[PET-OMat-S (machine-learned potential)] VCo2Ga (space group P4/mmm), P4/mmm order with 67% unlike pairs: energy relative to the Fm-3m ordering = 115.0 meV/atom
[MACE-MPA-0 (machine-learned potential)] Ba2GeO6Zr (space group P4/mmm), P4/mmm order with 67% unlike pairs: energy relative to the Fm-3m ordering = 26.13 meV/atom
[OFR2] Na2ScRuO6 (space group P4/mmm), P4/mmm order with 33% unlike pairs (remark: doubtful: it includes the strain energy of another functional's geometry): energy relative to the Fm-3m ordering = 147.0 meV/atom
[EAM (force field)] Fe6NiPt (space group P4/mmm), P4/mmm order with 33% unlike pairs (remark: doubtful: it relaxed to a cell whose proportions differ from the given one's by over 8%): energy relative to the Fm-3m ordering = -75.76 meV/atom
[rMS-RPBEl] CuRuZn2 (space group P4/mmm) (remark: doubtful: it includes the strain energy of another functional's geometry): energy relative to the Fm-3m ordering = 4.033 meV/atom
[hybrid DFT (HSE06)] F6NiTa (space group P4/mmm), P4/mmm order with 33% unlike pairs (remark: doubtful: it includes the strain energy of another functional's geometry): energy relative to the Fm-3m ordering = 207.1 meV/atom
[RPA@r²SCAN] MgNi2Ga (space group P4/mmm): energy relative to the Fm-3m ordering = 16.06 meV/atom
[hybrid DFT (HSE06)] Ba2YAuO6 (space group P4/mmm), P4/mmm order with 33% unlike pairs (remark: doubtful: it includes the strain energy of another functional's geometry): energy relative to the Fm-3m ordering = 238.5 meV/atom